Computed values

[DFT-r2SCAN] rhombohedral Sc₄YAl₃N₈ in R3m, No. 160 (remark: without LO-TO splitting): top zone-centre optical mode = 735 cm^-1